Computed values

Calculations on Ga$_{2}$In$_{2}$As$_{3}$P (No. 5) with PET-OMAD-S (machine-learned potential) yield a ΔH$_{mix}$ relative to InGaP$_{2}$ (I-42d) and InGaAs$_{2}$ (I-42d) of 1.578 meV/atom.